Calculated properties

## Cu₄SiGeS₆ (Cm), lattice fixed to that of Cu₄SiGeSe₆
r2SCAN meta-GGA results
remark: without LO-TO splitting
highest phonon wavenumber at q = 0 (without LO–TO splitting): 461 cm^-1